DFT results

We ran r2SCAN on vacancy-assisted Re migration in orthorhombic MoN (Pnma) (on the Mo site, paired with a V_Mo, axes b < c < a) (remark: not checked against measurements; the perfect host can distort, which makes this less sure) and found that its E_b(solute–vacancy), with E_b > 0 for attraction is 0.21 eV.
When vacancy-assisted K migration in cubic IrAl (Pm-3m) (substitutional on the Al site, paired with V_Al) is calculated with r2SCAN (remark: not checked against measurements; the ideal crystal is unstable in this method; may not be converged with the cell's size), the E_b(solute–vacancy), with E_b > 0 for attraction is -0.33 eV.
When vacancy-assisted Be migration in cubic NbC (Fm-3m) (substitutional on the Nb site, paired with V_Nb) is calculated with optB86b-vdW on r2SCAN geometries (remark: not checked against measurements), the E_b(solute–vacancy), with E_b > 0 for attraction is -0.15 eV.
When vacancy-assisted Mo migration in cubic RhAl (Pm-3m) (substitutional on the Al site, paired with V_Al) is calculated with r2SCAN (remark: not checked against measurements), the E_b(solute–vacancy), with E_b > 0 for attraction is 0.06 eV.